Simulation summary

Compound	Symmetry	Theory	Remark	ΔH$_{f}$ [eV/atom]
MgY2Se4	R-3m	r2SCAN+rVV10	doubtful: it includes the strain energy of another functional's geometry	-1.65
ZrMoN$_{2}$ (zirconium molybdenum nitride)	Amm2	LDA	doubtful: it includes the strain energy of another functional's geometry	-1.58
Ca$_{3}$Ag$_{2}$Si (calcium silver silicide)	P4/mmm	r2SCAN	-	-0.32
CsCuC2	P42/mmc	r2SCAN	-	0.16
intermetallic Hf$_{2}$ZnGa$_{3}$	R$\bar{3}$m	WC	doubtful: it includes the strain energy of another functional's geometry	-0.45
Mg$_{3}$ZnO$_{4}$ (magnesium zinc oxide)	Imm2	rMS-RPBEl	doubtful: it includes the strain energy of another functional's geometry	-2.21
intermetallic SrTaIr	P4/nmm	r2SCAN	-	-0.43
intermetallic NiCu$_{3}$	Cmmm	PBEsol	-	0.01
CdMg$_{2}$S$_{2}$Se	Cmc2$_{1}$	LDA	doubtful: it includes the strain energy of another functional's geometry	-1.16
SeSi$_{2}$TeZr$_{2}$	P4mm	r2SCAN	-	-1.05
KBiO$_{2}$ (potassium bismuth oxide)	C2/c	PBEsol	-	-1.41
intermetallic Bi$_{8}$Pd$_{3}$Rh	C2/m	r2SCAN+D3(BJ)-ATM	-	-0.17
Y$_{2}$RuTe (yttrium ruthenium telluride)	R$\bar{3}$m	SevenNet-0 (machine-learned potential)	-	-0.75
intermetallic HfPt$_{2}$Cu	I4/mmm	SevenNet-0 (machine-learned potential)	-	-0.88
GeMoP$_{3}$Ta$_{3}$	Amm2	PET-OMAD-S (machine-learned potential)	-	-0.77
KGaTe$_{2}$ (potassium gallium telluride)	I4/mcm	SCAN	doubtful: it includes the strain energy of another functional's geometry	-0.78
Cs$_{2}$SrCaI$_{6}$ (cesium strontium calcium iodide)	Fm$\bar{3}$m	LDA	doubtful: it includes the strain energy of another functional's geometry	-1.91
BrCl$_{5}$CsSiTl	Imm2	r2SCAN+SOC	-	-1.46
Cs$_{2}$LiWF$_{6}$ (cesium lithium tungsten fluoride)	Fm$\bar{3}$m	r2SCAN	-	-2.56
Ca6NiPd2In3	Cmmm	PBEsol	-	-0.42
InGaI$_{6}$ (indium gallium iodide)	C2	optB88-vdW	-	-0.83
intermetallic ZrSn$_{2}$	I4/mcm	r2SCAN	-	-0.26
intermetallic Fe$_{3}$Co$_{4}$Ga	P4/mmm	SevenNet-0 (machine-learned potential)	-	-0.11
TiMoC (titanium molybdenum carbide)	Pmn2$_{1}$	r2SCAN	-	-0.58